Simulation summary

Task: estimate the DFT (r2SCAN) result for BaSr2Ge3O9 (#123) (+3% biaxial strain parallel to (110)).
Answer: mean atomic volume 12 A^3/atom

Task: estimate the Stillinger-Weber (force field) result for HgZnSeTe (R3m) (-2% biaxial strain in the (10-10) plane).
Answer: total energy per atom referenced to zero strain 5.831 meV/atom and ⟨σ∥⟩ (tension positive) -1.733 GPa